| compound | symmetry | system | theory | result | lab value |
|---|---|---|---|---|---|
| CuO<sub>2</sub>Tl | No. 166 | - | MACE-MPA-0 (machine-learned potential) | softest optical mode frequency at q = 0 (negative if unstable) 92.28 cm⁻¹ | - |
| AuBaGe<sub>2</sub> | No. 166 | - | DFT-PBEsol | softest optical mode frequency at q = 0 (negative if unstable) 78.76 cm⁻¹; phonon-limited in-plane resistivity ρ<sub>ab</sub> at 300 K 24.57 micro-ohm cm; phonon-limited electrical resistivity ρ<sub>c</sub> at 300 K 32.20 micro-ohm cm; e-ph coupling constant 0.406; electron mean free path λ (300 K) 8.146 nm | - |
| barium digermanate | No. 15 | - | DFT-HSE06 | softest optical mode frequency at q = 0 (negative if unstable) 16.33 cm⁻¹ | - |
| GaIn<sub>3</sub>S<sub>3</sub>Te | No. 6 | +1% biaxial strain in the (001) plane | DFT-PBEsol | softest optical mode frequency at q = 0 (negative if unstable) 39.13 cm⁻¹ | - |
| Mo<sub>2</sub>Si<sub>4</sub>TaTi | No. 25 | +3% uniaxial strain along [010] | DFT-PBEsol | softest optical mode frequency at q = 0 (negative if unstable) 107.4 cm⁻¹ | - |
| As<sub>3</sub>LiSi<sub>2</sub> | No. 44 | - | SevenNet-l3i5 (machine-learned potential) | softest optical mode frequency at q = 0 (negative if unstable) 63.48 cm⁻¹ | - |
| aluminium nitride | No. 225 | -2% biaxial strain in the (110) plane | DFT-r2SCAN | softest optical mode frequency at q = 0 (negative if unstable) 494.6 cm⁻¹; average κ<sub>L</sub> at 300 K 110.9 W m-1 K-1; isotopically pure lattice thermal conductivity κ<sub>pure</sub> at 300 K, averaged over x, y and z 111.0 W m-1 K-1 | unstrained AlN (2H, P63mc): thermal conductivity = 2.85 W/(cm K), or 285 W/(m K) |
| Ag<sub>3</sub>FO<sub>4</sub>Se | No. 215 | - | SevenNet-0 (machine-learned potential) | softest optical mode frequency at q = 0 (negative if unstable) 33.59 cm⁻¹ | - |
| Al<sub>2</sub>In<sub>3</sub>P<sub>2</sub>Sb<sub>3</sub> | No. 160 | +1.5% uniaxial strain along [1-100] | DFT-r2SCAN | softest optical mode frequency at q = 0 (negative if unstable) 27.90 cm⁻¹ | - |
| GeHgNa<sub>2</sub>Se<sub>4</sub> | No. 121 | - | DFT-PBEsol | softest optical mode frequency at q = 0 (negative if unstable) 32.42 cm⁻¹ | - |
| Al<sub>3</sub>Mo<sub>4</sub>Pt | No. 35 | - | PET-OMat-S (machine-learned potential) | softest optical mode frequency at q = 0 (negative if unstable) -69.88 cm⁻¹ | - |
| AuBaF<sub>6</sub>K | No. 5 | - | DFT-HSE06 | softest optical mode frequency at q = 0 (negative if unstable) -37.35 cm⁻¹ | - |
| Y3ZnGa3Ge2 | P-62m | - | DFT-PBEsol | softest optical mode frequency at q = 0 (negative if unstable) 78.64 cm⁻¹; phonon-limited in-plane resistivity ρ<sub>ab</sub> at 300 K 51.73 micro-ohm cm; phonon-limited electrical resistivity ρ<sub>c</sub> at 300 K 51.67 micro-ohm cm; e-ph coupling constant 0.405; electron mean free path λ (300 K) 5.679 nm | - |
| CdCsP | No. 194 | - | PET-OMAD-S (machine-learned potential) | softest optical mode frequency at q = 0 (negative if unstable) 41.01 cm⁻¹ | - |
| O<sub>4</sub>TeZn | No. 13 | +3.6% biaxial strain in the (010) plane, other dimensions held | DFT-r2SCAN | softest optical mode frequency at q = 0 (negative if unstable) 90.73 cm⁻¹ | - |
| F<sub>6</sub>IrSn | No. 148 | on the lattice of PbIrF6 | DFT-r2SCAN | softest optical mode frequency at q = 0 (negative if unstable) -389.1 cm⁻¹ | - |
| Ca3NSb | P63/mmc | - | DFT-PBEsol | softest optical mode frequency at q = 0 (negative if unstable) 62.14 cm⁻¹ | - |
| Nb3Ru4Ir | I4/mmm | - | SevenNet-0 (machine-learned potential) | softest optical mode frequency at q = 0 (negative if unstable) -49.75 cm⁻¹ | - |
| As<sub>2</sub>In<sub>3</sub>N | No. 156 | -2% biaxial strain in the (10-10) plane | DFT-PBEsol | softest optical mode frequency at q = 0 (negative if unstable) 29.82 cm⁻¹ | - |
| NaSSeY | No. 160 | - | HISS | softest optical mode frequency at q = 0 (negative if unstable) 121.9 cm⁻¹ | - |
| BCNa | No. 194 | +1.5% biaxial strain in the (0001) plane | DFT (LDA) | softest optical mode frequency at q = 0 (negative if unstable) 161.0 cm⁻¹ | - |
| CaSn2O5 | C2/c | - | DFT-PBEsol | softest optical mode frequency at q = 0 (negative if unstable) -69.79 cm⁻¹; ⟨ε<sub>∞</sub>⟩ 4.191; directionally averaged long-wavelength refractive index 2.047 | - |
| BaO<sub>6</sub>Se<sub>2</sub>Sr | No. 148 | +0.5% uniaxial strain along [1-100] | DFT-r2SCAN | softest optical mode frequency at q = 0 (negative if unstable) 72.14 cm⁻¹; ⟨ε<sub>∞</sub>⟩ 3.018; directionally averaged long-wavelength refractive index 1.737 | - |
| CFO<sub>3</sub>RbSr | No. 187 | - | DFT-PBEsol | softest optical mode frequency at q = 0 (negative if unstable) 85.29 cm⁻¹ | - |